First-principles data

Within LAK on r²SCAN geometries, an H atom (neighbours Ga at 1.60 Å (which has 4 O); nearest O at 2.39 and 2.43 Å) at interstitial H (charge -1; as H on metal; nearest metals Ga at 1.6 Å, Ga at 2.6 Å, In at 2.7 Å, Zn at 2.9 Å and Ga at 3.0 Å) in amorphous InGaZnO4 (remark: such values missed their lab check, which had only other elements; a learned potential made the glass; usually not the lowest form at this charge) is found to have a ²H NMR quadrupolar coupling parameter C_Q of 0.069 MHz and a quadrupolar asymmetry of 0.12.